compound  space group  method  bulk elastic modulus [GPa]
MgAlGaO4  Imma  DFT (r2SCAN)  195